At the PBEsol+DMFT level, Nb2CuS5O [P1] shows a largest long-lived d-shell local moment in the paramagnetic state of 0.063 μB, a highest instantaneous on-site magnetic moment of the d electrons of 1.603 μB and a m*/m_band of 1.009.